First-principles data

According to optB88-vdW//rev-vdW-DF2, the reaction RhCp(CO)2* → Rh(CO)2* + (Cp)* on Rh(211) precovered with 1.7 (Cp) per nm² (1.78 nm² cell) (remark: the same calculation in rev-vdW-DF2 missed its lab check on clean surfaces' barriers; the layer rearranges into a higher form than its reference, and a lower one may exist; the search may have missed a lower arrangement of the layer) has an E_a,app (from the gas-phase reactant) of -3.57 eV. According to r2SCAN+rVV10//rev-vdW-DF2, the step HCOOH* → COOH* + H* on DMBD-precovered Ru(101̄5) (1.2 DMBD/nm²) (1.69 nm² cell, dmbd: 2,3-dimethylbutadiene) (remark: the same calculation in rev-vdW-DF2 missed its lab check on clean surfaces' barriers; any barrier to entering the layer is left out) has an E_a,app (from the gas-phase reactant) of -1.03 eV. According to RPBE//rev-vdW-DF2, the reaction H2O2* → OOH* + H* on Mo(110) precovered with 12.5 CO per nm² (1.12 nm² cell) (remark: the barrier may be far too high, as the path may not begin at the reactant's lowest pose; any barrier to entering the layer is left out; only an estimate, as no saddle converged; a reactant or product has no intact minimum) has an E_a,app (from the gas-phase reactant) of 1.65 eV. At the RPBE//rev-vdW-DF2 level, CH₃CH₂OH* dissociating to CH₂CH₂OH* + H* on Ir(111) at 2.5 Me-amd/nm² (1.61 nm² cell, Me-amd: N,N'-dimethylacetamidinate) (remark: any barrier to entering the layer is left out) shows an E_a,app (from the gas-phase reactant) of 1.54 eV.